## SiO₂/Si(001) (biaxial strain: 1.5%, compressive), Si atom (bonded to 1 O at 1.62 Å and 3 Si at 2.31 to 2.32 Å; bonded to the added O; 8.7 Å into the Si from the other interface) at interstitial O (charge 0; 8.1 Å into the Si from the interface) in a stack
PBEsol ΔSCF on HSE06 geometries results
remark: atoms' shifts narrowly missed their lab check; one small model of the interface; the frozen core made Si's shifts 12% too large in test molecules
Si 2p binding energy shift with respect to the same atom without the defect: 0.49 eV
initial-state component of the Si 2p CLS vs. the same atom in the defect-free cell: 0.21 eV
Si 2p ΔBE, final-state part (with defect minus without, same atom): 0.28 eV

## HfO₂/SiO₂ (La-doped) on Si(001), Si atom (bonded to 1 F at 1.59 Å, 1 O at 1.64 Å and 2 Si at 2.36 Å; bonded to the added F; 0.5 Å into the Si from the Si/SiO2 interface at the channel's lower face) at a Si dangling bond (backed by two Si and one O) with added F (charge 0; 0.2 Å into the amorphous SiO2 from the Si/SiO2 interface at the channel's lower face) in a stack
PBEsol ΔSCF on HSE06 geometries results
remark: atoms' shifts narrowly missed their lab check; one small model of the interface; the frozen core made Si's shifts 12% too large in test molecules
Si 2p core-level shift relative to the mean binding energy inside defect-free Si: 1.80 eV
Si 2p binding energy shift due to initial-state effects, relative to the line averaged over the silicon interior before the defect is introduced: 1.06 eV
Si 2p XPS shift, screening part (ref. average peak position inside defect-free silicon): 0.74 eV